We ran HSE06, on the structure from r²SCAN0, of the electrons alone, at long wavelengths on alamosite (lead(II) metasilicate) and found that its refractive index n (HSE06) is 1.871 and its HSE06 birefringence is 0.015. In experiments on it, the refractive index is 1.947 (alamosite, at 589 nm, least principal value) and the size of the birefringence is 0.021 (alamosite, single crystal, at 589 nm).
When monoclinic Ti₅Sr₄Si₄O₂₂ [C2/m] is calculated with HSE06, on the structure from r²SCAN, of the electrons alone, at long wavelengths, the refractive index n (HSE06) is 1.927 and the HSE06 birefringence is 0.154.
We ran HSE06, on the structure from r²SCANh, of the electrons alone, at long wavelengths on BaSc2(SeO3)4 [P-1] and found that its refractive index n (HSE06) is 1.772 and its HSE06 birefringence is 0.121.
We ran HSE06, on the structure from r²SCAN, of the electrons alone, at long wavelengths on trigonal V₄Al₂O₉ [P3̄c1] and found that its refractive index n (HSE06) is 2.244 and its HSE06 birefringence is 0.197.